Simulation summary

With transition-state theory on rev-vdW-DF2//r2SCAN+rVV10 (no better than guessing on published processes), we obtain for the initial uptake of tetrakis(dimethylamido)hafnium after the inhibitor acetylacetone (enol) (100 Pa; a full layer wherever it stays) on bare TiSi2(001) (C54 phase) vs OH-terminated amorphous HfO2 (6.7 groups/nm²) (p_precursor = 10 Pa) (remark: this method missed its lab check on sticking probabilities; first steps on ideal surfaces, not a film's selectivity; one patch of a glass that a learned potential made; the limits are for a further step that takes 1 s or no time; the slab has a lower form; this approach missed its lab check on selectivity; uptake on HfO2 may be too low) a lower bound on log10 of the TiSi2(001):HfO2 uptake-rate ratio at 150 °C of -8.4, a lower bound on log10 of the TiSi2(001):HfO2 uptake-rate ratio at 250 °C of -6.9, an upper limit of the common logarithm of the ratio of the uptake rate on the (001) surface of TiSi2 to that on HfO2 at 150 °C of -2.2 and an upper limit of the common logarithm of the ratio of the uptake rate on the (001) surface of TiSi2 to that on HfO2 at 250 °C of 0.8.